Simulation summary

Calculations on strontium and tungsten co-doped tetragonal-phase Hf0.5Zr0.5O2 (P42/nmc), at 6.25% and 6.25% of cation sites, respectively (no applied stress, one SQS realization with cell contents Hf14Zr14Sr2W2O64) with HSE (remark: the same calculation in r2SCAN+rVV10 missed its lab check; the tetragonal cell is distorted, and is tetragonal only on average; functionals disagree widely) yield a one third of the trace of the static dielectric tensor at fixed strain of 51.3, a minimum principal value of the static relative permittivity tensor at fixed strain of 20.2, an intermediate principal low-frequency dielectric constant at constant strain, ionic plus electronic of 44.8 and a highest principal static k value at fixed strain of 88.8. With GGA-PBEsol, we obtain for rutile TiO2 codoped with 1 Sc_Ti and 1 P_Ti per 16 f.u. (T = 0 K, single domain, strain fixed at the zero-stress geometry, most favorable configuration found, SG Cm, ideal rutile cell axes, a ≤ b) (remark: the same calculation in r2SCAN+rVV10 missed its lab check; functionals disagree on whether it's polar; the cell is polar, so this may be a frozen ferroelectric's response; undoped rutile TiO2 comes out much too soft) a ⟨ε_s⟩ of 245, a static dielectric constant ε_0 in the a direction of 177, a zero-frequency dielectric constant for E ∥ b of 177 and an ε_c(0) of 379. Calculations on a perovskite cell of 8 PbTiO3 units with 2 of its titanium atoms replaced by zirconium (single-domain crystal at 0 K modeled by one zero-stress SQS, strain held fixed, space group P4mm, pseudocubic lattice constants a ≤ b ≤ c) with GGA-PBEsol (remark: the same calculation in r2SCAN+rVV10 missed its lab check; functionals give different forms of the perovskite cell; the cell is polar, so this may be a frozen ferroelectric's response) yield a ⟨ε_s⟩ of 87.1, a static dielectric constant ε_0 in the a direction of 120, a zero-frequency dielectric constant for E ∥ b of 120 and an ε_c(0) of 22.3. Calculations on polar orthorhombic (Pca21) HfO2 with La on 6.25% of the cation sites and H on 3.12% of the anion sites (stress-free, one quasi-random Hf30La2O62H2 cell) with HSE yield a one third of the trace of the static dielectric tensor at fixed strain of 21.2, a static k value along the long a-axis at fixed strain of 18.7, a clamped static relative permittivity along b of 22.5 and a static dielectric constant parallel to the polarization axis c at constant strain of 22.4. With HSE, we obtain for polar o-HfO2 (Pca21) with 12.5% La on the cation sublattice, 3.12% compensating vacancies on the O sublattice and sequential dopant filling of neighboring cation planes normal to the a axis (Hf28La4O62 supercell, zero stress) a one third of the trace of the static dielectric tensor at fixed strain of 23.4, a static k value along the long a-axis at fixed strain of 20.2, a clamped static relative permittivity along b of 24.9 and a static dielectric constant parallel to the polarization axis c at constant strain of 25.1. Calculations on Pca2₁ HfO2 with Mg on 3.12% and Nb on 6.25% of the cation sites (no applied stress, one SQS realization with cell contents Hf29Nb2MgO64) with HSE yield a one third of the trace of the static dielectric tensor at fixed strain of 22.0, a static k value along the long a-axis at fixed strain of 19.2, a clamped static relative permittivity along b of 24.1 and a static dielectric constant parallel to the polarization axis c at constant strain of 22.7. With GGA-PBEsol, we obtain for Ca-substituted m-phase Hf0.25Zr0.75O2 (P21/c) with a Ca cation fraction of 6.25% and a compensating O-vacancy fraction of 3.12% (no applied stress, one SQS realization with cell contents Zr23Hf7Ca2O62) a one third of the trace of the static dielectric tensor at fixed strain of 19.6, a minimum principal value of the static relative permittivity tensor at fixed strain of 16.4, an intermediate principal low-frequency dielectric constant at constant strain, ionic plus electronic of 20.7 and a highest principal static k value at fixed strain of 21.8. Calculations on perovskite SrZrO3:Na,F (1 Na_Sr + 1 F_O per 8 f.u.) (lowest-energy configuration found, zero stress, space group Pm, pseudocubic axes a ≤ b ≤ c, single-domain response at 0 K and constant strain) with r2SCAN+rVV10 with PBEsol's Born charges and ε∞ (remark: this method missed its lab check; the cell is polar, so this may be a frozen ferroelectric's response; its force constants are noisier than usual) yield a ⟨ε_s⟩ of 34.0, a static dielectric constant ε_0 in the a direction of 36.2, a zero-frequency dielectric constant for E ∥ b of 30.9 and an ε_c(0) of 34.9. With DFT-LDA, we obtain for Sc-substituted rutile TiO2 (24-f.u. supercell, 2 Sc_Ti, 1 oxygen vacancy) (lowest-energy configuration found, relaxed to zero stress, space group P1, ideal rutile axes with a ≤ b, single domain at 0 K and constant strain) (remark: the same calculation in r2SCAN+rVV10 missed its lab check; the cell is polar, so this may be a frozen ferroelectric's response; undoped rutile TiO2 comes out much too soft) a ⟨ε_s⟩ of 204, a static dielectric constant ε_0 in the a direction of 172, a zero-frequency dielectric constant for E ∥ b of 162 and an ε_c(0) of 280. Calculations on perovskite BaZrO3 with 1 Ga for Zr and 1 interstitial H in 8 formula units (lowest arrangement found, stress-free, space group P1, pseudocubic axes a ≤ b ≤ c, single domain at 0 K and fixed strain) with DFT-LDA (remark: the same calculation in r2SCAN+rVV10 missed its lab check; a very soft mode makes the permittivity uncertain along one axis) yield a ⟨ε_s⟩ of 43.7, a static dielectric constant ε_0 in the a direction of 40.5, a zero-frequency dielectric constant for E ∥ b of 42.2 and an ε_c(0) of 48.3. Calculations on the polar Pca2₁ phase of ZrO2 with 6.25 cat.% V and N on 3.12% of anion sites (no applied stress, one SQS realization with cell contents Zr30V2O62N2) with HSE yield a one third of the trace of the static dielectric tensor at fixed strain of 26.4, a static k value along the long a-axis at fixed strain of 21.5, a clamped static relative permittivity along b of 28.2 and a static dielectric constant parallel to the polarization axis c at constant strain of 29.6. With DFT-LDA, we obtain for the polar Pca2₁ phase of Hf0.5Zr0.5O2 with 12.5 cat.% La and F on 6.25% of anion sites (no applied stress, one SQS realization with cell contents Hf14Zr14La4O60F4) a one third of the trace of the static dielectric tensor at fixed strain of 23.9, a static k value along the long a-axis at fixed strain of 20.6, a clamped static relative permittivity along b of 24.8 and a static dielectric constant parallel to the polarization axis c at constant strain of 26.4. Calculations on anatase-type TiO2 with Ti-site co-doping by 1 Zn and 1 W per 16 formula units (lowest-energy configuration found, zero stress, Pmm2, a ≤ b along the ideal anatase axes, single domain, 0 K, clamped (constant strain)) with GGA-PBEsol (remark: the same calculation in r2SCAN+rVV10 missed its lab check) yield a ⟨ε_s⟩ of 54.7, a static dielectric constant ε_0 in the a direction of 85.0, a zero-frequency dielectric constant for E ∥ b of 52.6 and an ε_c(0) of 26.3. Calculations on Al-doped, O-deficient anatase TiO2 (2 Al_Ti + 1 V_O in 32 f.u.) (minimum-energy configuration among those examined, no residual stress, sp. gr. C2/m, anatase parent-cell axes (a ≤ b), monodomain at constant strain and 0 K) with r2SCAN+rVV10 with PBEsol's Born charges and ε∞ (remark: this method missed its lab check) yield a ⟨ε_s⟩ of 41.1, a static dielectric constant ε_0 in the a direction of 45.2, a zero-frequency dielectric constant for E ∥ b of 52.6 and an ε_c(0) of 25.4.